Simulation summary

HSE06 run on Sc4SbAs3O12 in #160 finished: mixing energy relative to ScAsO3 and ScSbO3 in the R3m structure = 2.445 meV/atom